Computed values

- PbBi2S4 [R-3m], on the lattice of CaBi2S4: M05 calculated minimum direct energy gap 2.150 eV
- Li2MgZrSe4 [P2/m]: HLE16 directional harmonic mean hole mass ⟨1/m_h*⟩⁻¹ 0.617 m_0